First-principles data

AgBiI4 (Imma)
functional: DFT-r2SCAN
ρ: 5.66 g/cm³
energy relative to competing phases: 24 meV per atom
cohesive energy: 2.13 eV atom⁻¹

FeIrO4 (I41md)
functional: DFT-r2SCAN
enthalpy of formation: -1.18 eV atom⁻¹

Pd6Al (R-3m)
functional: RPBE
remark: +1.10 eV and +1.34 eV on other faces
ΔE_H* − ΔE_S* (RPBE): 0.92 eV

NiCu3 (100) (Pm-3m), no spin
functional: DFT-r2SCAN
surface formation energy: 1.99 J/m^2

Sc17Ir6AsO36 (P1)
functional: r2SCANh
net magnetization: 0.00 Bohr magnetons per atom

Dy3Ag3Sb4 (I-43d)
functional: DFT-HSE06
remark: 4f levels left out
calculated energy band gap: 0.91 eV

Ba4OF6 (P42/nmc)
functional: TASK
calculated TASK band gap indirectness (E_dir − E_g): 0.00 eV

ZrBi (010) (Cmcm)
functional: RPBE
N adsorption energy (RPBE): -2.97 eV

Na2TiP2 (Ibam), (010) surface, against: CdTe
functional: HSE06, as a correction to r2SCAN+rVV10
HSE06 ionisation potential (IP): 3.74 eV
electron affinity (EA) from the HSE06 hybrid functional: 2.84 eV

Ti (P6/mmm)
functional: DFT-r2SCAN
elongation of the equilibrium morphology: 1
equilibrium crystal shape (ECS) flatness: 1.04
fractional area of the dominant set of symmetry-equivalent faces on the Wulff polyhedron: 41 %
⟨γ⟩_Wulff: 2.04 J/m^2
formation energy at a particle size of 5 nm: 0.272 eV atom⁻¹
Wulff shape sphericity Ψ: 0.96
lab value: Ti (P63/mmc): mean surface energy = 1.7 J/m²

BaMoSiO6 (100) (Fddd)
functional: DFT-r2SCAN
surface formation energy: 0.59 J/m^2

MgAg6Al3 (P2_1/m)
functional: DFT-r2SCAN
ρ: 7.49 g/cm³
energy relative to competing phases: 27 meV per atom
cohesive energy: 3.04 eV atom⁻¹
DOS at E_F: 0.22 per eV per atom

Fe2Co2Ge (R-3m)
functional: DFT-r2SCAN
shear modulus G: 103 GPa
Young's modulus: 263 GPa

Hg7Cd24PtTe32 (P2)
functional: r2SCAN+rVV10
ρ: 6.33 g/cm³
energy relative to competing phases: 38 meV per atom
cohesive energy: 2.33 eV atom⁻¹
DOS at E_F: 0.00 per eV per atom

perovskite MnVO3 (Pnma)
functional: DFT-HSE06
enthalpy of formation: -2.32 eV atom⁻¹

Hf4SiC2 (Cmcm)
functional: DFT-PBEsol
net magnetization: 0.00 Bohr magnetons per atom